ordered Sn₀.₅Ge₀.₅Ti₂O₆ in C2; vdW-DF-cx; average volume per atom: 16.1 Å^3/atom
Rb2WF4Cl2 in P4/mmm; PBEsol (remark: doubtful: it includes the strain energy of another functional's geometry); ΔHf: -1.77 eV per atom
Cs2PtC2 in P-3m1; optB88-vdW (remark: doubtful); CBM effective mass: 0.34 m0
In₂CS in R3m, (0001) in-plane biaxial strain of +2%, no out-of-plane cell relaxation; PBEsol; average nearest-neighbour interatomic distance: 2.291 angstrom; minimum first-shell coordination distance d_min of C: 2.163 angstrom; maximum first-shell bond length around carbon: 2.270 angstrom
SnGeSiO₆ in P2; rigid-ion Morse (force field) (remark: without LO-TO splitting); highest optical phonon frequency at Γ: 1050 cm^-1
Cd₂Bi in P6/mmm; PET-OMat-S (machine-learned potential); ΔHf: 0.11 eV per atom
CrFeO3 in R3c, +2% biaxial strain in the (0001) plane, other dimensions held; LDA+U; net magnetization: 0.00 μB per atom
Ge₂SiN₄ in R3m, +1.5% equibiaxial strain in (0001); PBE; average volume per atom: 9.9 Å^3/atom
Ru₂Cu₅Al₅ in R3, -2% equibiaxial strain in (0001); PET-OMat-S (machine-learned potential); strain energy: 8.648 meV atom⁻¹; mean biaxial stress (tension positive): -5.435 GPa
cubic SrZrO3 in Pm-3m, at 7.5 GPa; r²SCAN; computed direct band gap: 4.252 eV
Rb₂GeS₃ in C2/m; AM05; computed direct band gap: 2.176 eV
TiGeO4 in Pnc2; r²SCAN; ΔHf: -2.58 eV per atom